Computed values

We ran HSE06 with spin-orbit coupling on monoclinic SnCl3 (space group C2) and found that its E_g (HSE06+SOC) is 2.80 eV, its VB-edge spin splitting Δ_v from HSE06 is 21 meV, its conduction-band-edge spin splitting calculated with HSE06 is 11 meV, its valley splitting Δ_v of the valence band edge at the HSE06 level is 21 meV and its difference between the minimum direct gap and the fundamental gap (HSE06+SOC) is 0.15 eV.
We ran HSE06 with spin-orbit coupling on monoclinic Ga2HgAg2Te5 (space group Cm) and found that its E_g (HSE06+SOC) is 0.36 eV, its VB-edge spin splitting Δ_v from HSE06 is 15 meV, its HSE06 valence-band-edge Rashba constant is 0.82 eV Å, its HSE06 VB-edge uniaxial spin fraction is 81 %, its overall uniaxial spin fraction at the valence band maximum in HSE06 is 74 % and its conduction-band-edge spin splitting calculated with HSE06 is 5 meV.